Simulation summary

With r²SCAN+rVV10, we obtain for the (110) La4AgAl surface (P4/mmm) (5.4-Å-thick slab) a work function of 3.2 eV. Calculations on the (001) BaIr4Si4 surface (I4/m) (8.2-Å-thick slab) with vdW-DF3-opt2 yield a work function of 4.6 eV. Calculations on a S substitutional on P (S_P) (site 2 of 4) in a sheet of SiP2 (site fraction 1/32) with LDA (remark: doubtful) yield a work function of 4.3 eV. Calculations on the (110) Pt5Pd3 surface (P4/mmm) (7.8-Å-thick slab) with PBEsol yield a work function of 5.5 eV. With HSE06, we obtain for the (110) LaY2Cu surface (P4/mmm) (9.9-Å-thick slab) a work function of 3.0 eV. Calculations on the (0001) VMo4 surface (R-3m) (4.5-Å-thick slab) with HSE06 yield a work function of 3.6 eV. Calculations on the (100) LaPt3Sb surface (I4mm) (8.3-Å-thick slab) with PBEsol yield a work function of 3.9 eV. Calculations on the (100) surface of Ru3Ir (Imm2) (6.8 Å film) with PBEsol yield a work function of 4.6 eV. Calculations on the (010) Ca3Sc2HfAs6 surface (C2/m) (17.7-Å-thick slab) with HSE06 (remark: doubtful: this k-mesh is coarse for a metal) yield a work function of 4.3 eV. With PBEsol, we obtain for the (100) TaNi2Al5 surface (I4/mmm) (3.9-Å-thick slab) a work function of 4.4 eV. Calculations on the (110) InTeS surface (Cmcm) (11.3-Å-thick slab) with HSE06 yield a work function of 5.0 eV. Calculations on the (001) Au3In surface (Pmmn) (15.4-Å-thick slab) with optB88-vdW yield a work function of 4.9 eV. Calculations on a (10-10) thin film of La6GaSn2 (~7 Å thick, indexed on the ordered crystal's axes) with LDA yield a work function of 3.1 eV. With r2SCAN, we obtain for the (100) Pt4Cu3 surface (I4/mmm) (5.4-Å-thick slab) a work function of 5.3 eV. With TM, we obtain for the (110) PdAl4Si surface (I41/amd) (4.2-Å-thick slab) a work function of 4.5 eV. With r2SCAN, we obtain for the (110) surface of V2CoPd (P4/mmm) (3.7 Å film) a work function of 4.5 eV. With r2SCAN, we obtain for the (11-20) V3Ru3Ga2 surface (R3m) (6.3-Å-thick slab) a work function of 4.6 eV. Calculations on the (100) surface of Pt2PdB (Cmcm) (8.4 Å film) with TM yield a work function of 5.1 eV. Calculations on the (010) YIrGe surface (Pnma) (6.4-Å-thick slab) with HSE06 yield a work function of 3.9 eV. Calculations on a (10-11) thin film of Mg8Ag6Sn (approximately 13 Å thick, indexed in the ordered unit cell, with Li on the outermost Ag sites) with PBEsol yield a work function of 3.5 eV. Calculations on the (001) surface of Pd8Zn2As (Immm) (13.2 Å film) with HSE06 yield a work function of 4.9 eV. With HISS+SOC, we obtain for the (110) surface of Ca2PdAu (Fm-3m) (7.5 Å film) a work function of 3.1 eV. With r²SCAN+SOC, we obtain for the (100) AuCu5 surface (Cmmm) (5.5-Å-thick slab) a work function of 4.7 eV. Calculations on the (001) Ru6Al5P surface (Immm) (18.8-Å-thick slab) with r2SCAN yield a work function of 4.7 eV.